Computed values

compound & space group & case & theory & result \\
\hline
AlI$_{3}$O$_{9}$ & P6$_{3}$ & - & r2SCAN & cell volume per atom 14 Å³/atom \\
HfZn$_{2}$O$_{4}$(001) & P4$_{1}$22 & - & r2SCAN & surface energy per unit area 1.2 J m-2 \\
HgIn2GeAs4 & I-42m & (001) surface & r2SCAN+rVV10 & surface energy per unit area 0.7 J m-2 \\
GaCo$_{2}$Fe$_{8}$ & C2/m & - & PBEsol & average transport spin polarization P (phonon scattering only) 87 %; maximum spin polarization of the phonon-limited current over all directions 90 %; absolute value of the average spin polarisation of the phonon-limited current 87 %; electron-phonon resistivity at 300 K along the direction of highest conductivity 11.52 uOhm cm \\
PtLuSi & Pnma & - & r2SCAN & magnetization M 0.0 Bohr magnetons per atom \\
Al$_{3}$YGe$_{3}$ & P6$_{3}$/mmc & - & r2SCAN & spin polarization P of the electric current (P < 0 for minority spin) 0.00 %; minimum directional plasma frequency 1.95 eV; max. eigenvalue of the ω$_{p}$ tensor 1.97 eV; product of bulk resistivity and electron mean free path 69.3 10⁻¹⁶ Ω m²; minimum ρλ over the transport axes 59.2 10⁻¹⁶ Ω m²; resistivity–mean free path product along the least favorable axis 105.0 10⁻¹⁶ Ω m² \\
InHf$_{5}$ & P4/mmm & - & r2SCAN & bulk elastic modulus 109 GPa \\
Zr2CuGe2 & C2/m & - & r2SCAN & resistivity ρ at 300 K 41 uOhm cm \\
CoMnP(101) & Pnma & - & r2SCAN & work function φ 4.2 eV \\
Zr$_{3}$PbO$_{4}$F$_{6}$ & Fm$\bar{3}$m & - & r2SCAN & magnetization M 0.0 Bohr magnetons per atom \\
CrB-type LaGa & Cmcm & - & r2SCAN & max. atomic moment 0.03 Bohr magnetons; spontaneous magnetization 0.02 T; Fermi-level spin polarization magnitude 41 % \\
OsPa$_{2}$(110) & I4/mcm & - & r2SCAN+rVV10 & work function φ 3.1 eV \\